First-principles data

WSi₂ (space group #139), H at an interstitial site; RPBE + defect scattering theory (remark: not checked against measurements; only the initial slope, as a whole at.% may add far less; may not be converged with the cell's size); Δρ0,avg/c in the dilute limit 5.92 μΩ cm per at.%
InGaZnO₄ quenched into the amorphous state at 270 K ps⁻¹, Ga atom (bonded to 5 O; to 4 O without the defect; 2.63 Å from the defect) at interstitial H (charge +1; as a hydroxyl; nearest metals Ga at 2.6 Å, Zn at 2.7 Å, In at 2.7 Å, In at 3.0 Å and In at 3.0 Å); DFT-r2SCAN (remark: not checked against measurements; a learned potential made the glass; includes a lasting rearrangement of the glass; without the cell's charged background, about 0.2 eV higher per unit of positive charge; with the core hole its sign may differ); initial-state Ga 1s core-level binding energy shift relative to the Ga average in the defect-free film 0.32 eV; change in the atom's initial-state Ga 1s binding energy on introducing the defect 0.09 eV
am-HfO₂ with a surface OH concentration of 6.7 per nm², Si atom (bonded to N and 3 C) of intact adsorbed trimethyl(pyrrolidino)silane, θ = 0.84 nm⁻²; r2SCAN on r2SCAN+rVV10 geometries (remark: one small patch, and a learned potential made the glass); Bader charge on Si in the ground state 2.84 e; QTAIM charge of Si in the presence of the core hole, including the hole's charge 2.07 e; Bader electron gain ΔN of the adsorbate in response to core ionization (overestimates the transferred charge) 0.09
Si, B at an interstitial site, charge +1, atom: Si with 1 B at 2.02 Å and 6 Si at 2.51 to 2.52 Å, part of the defect; HSE06 ΔSCF on r2SCAN geometries (remark: such values missed their lab check; one k-point can split like atoms by about 0.3 eV; the frozen core may make Si's shifts 10 to 20% too large); Si 2p binding energy shift with respect to the pristine bulk 1.54 eV
wurtzite GaN alloyed with Sc at 16.7% of the cation sites, (0001) film, equibiaxial strain +3%, one SQS realization, cell contents Ga₄₀Sc₈N₄₈; DFT (LDA) (remark: not checked against measurements); unit-cell edge length a 3.304 angstrom; c-axis lattice constant 5.034 angstrom
MFM capacitor at V = 0 (film: Pca21 Hf₀.₅Zr₀.₅O₂ (111), both electrodes: Ru (0001)), 6 cation planes thick, ordered alloy, hcp Ru strained to fit the film, abrupt single-domain model, polarization counted from cubic fluorite, polarized from bottom to top, with one O vacancy just above cation plane 5 from the bottom (by its place in the cubic fluorite), on a site that is fourfold in the bulk, one per 45 Å², neutral cell, planes counted from the interface that the polarization points away from; r2SCAN+rVV10 (remark: not checked against measurements); layer-resolved out-of-plane cation–anion polar shift (cation layer 1) 0.12 angstrom; layer-resolved out-of-plane cation–anion polar shift (cation layer 2) 0.15 angstrom; layer-resolved out-of-plane cation–anion polar shift (cation layer 3) 0.14 angstrom; layer-resolved out-of-plane cation–anion polar shift (cation layer 4) 0.16 angstrom; layer-resolved out-of-plane cation–anion polar shift (cation layer 5) 0.15 angstrom; layer-resolved out-of-plane cation–anion polar shift (cation layer 6) 0.46 angstrom
Pd2Si (space group P-62m), randomly placed Si atoms on Pd sites, 5.8 per 100 lattice sites, or 9% of the Pd sites; DFT-PBEsol (remark: many defects may have changed form on relaxing; a cell changed shape, which a film might not allow); typical Si–Si NN distance 2.74 angstrom; typical interatomic distance from silicon to the closest palladium atom 2.41 angstrom; typical Pd–Pd NN distance 2.79 angstrom
LaZn₄ (space group #63), r2SCAN-relaxed structure, c < a < b; DFT-HSE06; ballistic conductance per unit area across the (111) plane 0.450 ×10¹⁵ S/m²
Te(SH) + Cl⁺ + 2e⁻ channel in the electron ionization of gas-phase TeCl(SH); PBE0-D3(BJ)//ωB97X-D3(BJ) (remark: not checked against measurements); thermochemical reaction threshold ΔE(0 K) 15.58 eV
Si₃Ge (space group P-4m2) in which Ga replaces 1.04% of the Si atoms (3.8×10²⁰ cm⁻³), ordered alloy, periodic array of neutral dopants, site beside 2 Si and 2 Ge, at the undoped r2SCAN lattice, site symmetry mm2, no spin-orbit coupling; LAK on r2SCAN geometries (remark: not checked against measurements; another form is close in energy, and other methods may prefer it); free holes per dopant 1
amorphous In-Zn oxide (In:Zn = 1:5), Zn atom (neighbours O at 1.97, 1.97, 1.99 and 2.02 Å; nearest metal Zn at 2.89 Å; 3.48 Å from the defect) at an O vacancy (charge +2; the missing O was bonded to 4 Zn; nearest metals Zn at 1.9 Å, Zn at 2.0 Å, Zn at 2.1 Å, Zn at 2.5 Å and Zn at 2.9 Å); HSE06 on r2SCAN geometries (remark: such values missed their lab check; a learned potential made the glass); ⁶⁷Zn quadrupolar coupling constant C_Q -13.9 MHz; asymmetry parameter of the nuclear quadrupole interaction 0.76
Os (space group #194), γ-line for a rigid shift of 1/3[11̄00] on the (0001) plane; DFT-r2SCAN; modulus of the Burgers vector for this slip 1.581 angstrom
Au (space group #225), Co substituting for Au at the (111) coherent twin boundary; DFT-r2SCAN (remark: an electronic state is unsure); cobalt Bader net charge at the nearest site to the fault plane 0.64 e; nearest-neighbor distance of Co on the site nearest the fault plane 2.86 angstrom; cobalt Bader net charge away from the fault (bulk-like site) 0.65 e; Co nearest-neighbour distance far from the fault plane 2.861 angstrom; ΔV_rel at a site remote from the fault plane -4.3 Å³
pristine Ru(0001), Si atom (in Cl2Si; bonded to 2 Cl, and to 3 Ru of the surface) of reacted SiHCl3 (split into Cl2Si (on Ru), H (on Ru) and Cl (on Ru)), θ = 0.99 nm⁻²; r2SCAN+rVV10 (remark: other products may be lower); shortest Si–Cl bond 2.06 angstrom; d_max(Si–Cl) 2.21 angstrom; shortest Si(adsorbate)–Ru(surface) bond length 2.31 angstrom; maximum bond length r_max(Si–Ru_surf) 2.91 angstrom; Δz above the uppermost heavy atom of the adsorbate-free surface 1.9 angstrom
short-circuited Pd(001)/KNbO₃(001)/Pd(001) capacitor with a tetragonal P4mm film, 16 cation planes thick, ending in NbO2 below and KO above, fcc Pd strained to fit the film, abrupt single-domain model, polarized toward the top interface, reached by spontaneous reversal from the opposite polarity, planes counted from the interface that the polarization points away from; r2SCAN+rVV10 (remark: not checked against measurements); layer-resolved out-of-plane cation–anion polar shift (cation layer 7) 0.17 angstrom; layer-resolved out-of-plane cation–anion polar shift (cation layer 8) 0.12 angstrom; layer-resolved out-of-plane cation–anion polar shift (cation layer 9) 0.17 angstrom; layer-resolved out-of-plane cation–anion polar shift (cation layer 10) 0.12 angstrom; layer-resolved out-of-plane cation–anion polar shift (cation layer 11) 0.17 angstrom; layer-resolved out-of-plane cation–anion polar shift (cation layer 12) 0.12 angstrom
pair of neutral As atoms in vacuum, collision treated classically, repulsive wall only, lowest state found, as a function of relative translational energy; scalar-relativistic MP2 (remark: not checked against measurements); transport cross-section σtr at E = 100 eV 3.90 Å²; transport cross-section σtr at E = 300 eV 2.43 Å²